Simulation summary

| Crystal | Space group | Case | Method | Remark | Result |
|---|---|---|---|---|---|
| V2ZnO6 | Amm2 | - | PBEsol+U | - | lowest zone-center optical phonon frequency (negative if imaginary) 48.13 cm⁻¹ |
| Co6Ru | R-3 | (10-11)-oriented surface, 8.3 Å slab | HSE06 | - | DOS within ~0.2 eV of EF 0.264 states/eV per atom; spin polarization near the Fermi level -6.32 %; max. atomic spin moment ms 2.300 Bohr magnetons |
| Cs2AgPbBr6 | I4/m | - | rev-vdW-DF2 | - | DOS within ~0.4 eV of EF 0.181 states/eV per atom |
| Rh2BaGeP | I4mm | (100)-oriented surface, 4.0 Å slab | GGA-PBEsol | - | calculated E_gap 0.00 eV |
| Y4LaSe5 | R-3m | - | GGA-PBEsol | - | V/N 23.8 Å^3/atom |
| WSTe | Pm | two-dimensional crystal, 2 monolayers | r2SCAN+D3(BJ) | doubtful | harmonic mean of the directional hole effective masses 1.571 m₀ |
| Sn2HfGeO8 | Immm | - | GGA-PBEsol | - | CBM effective mass 0.26 m₀ |
| CrLaS3 | Pnma | Sb_S defect (next to 2 Cr), 1/24 substitution | HISS | - | calculated largest eigenvalue gap in the neighborhood of the Fermi level 0.401 eV; calculated electronic gap between occupied and empty levels 0.401 eV; total spin magnetic moment of the cell 25 Bohr magnetons; max. atomic spin moment ms 3.177 Bohr magnetons |
| Cd2HgSTe2 | I-4m2 | neutral Hg-on-S antisite, 30-atom cell | GGA-PBEsol | - | mean outward displacement of first-shell atoms from the defect site 0.228 Å; maximum host-atom displacement 0.329 Å |
| Co6NbTa6 | R-3m | (10-11)-oriented surface, 4.2 Å slab | HSEsol | doubtful: it includes the strain energy of another functional's geometry | surface energy γ 2.81 J/m^2 |
| BaPt3 | R-3m | Sr substituting for Ba, 1 in 8 | GGA-PBEsol | - | DOS within ~0.4 eV of EF 0.491 states/eV per atom |
| Hf2NaN3 | P-3m1 | Ag_Na defect, 1/4 substitution | HSE06 | doubtful: it includes the strain energy of another functional's geometry | substitutional energy 2.19 eV |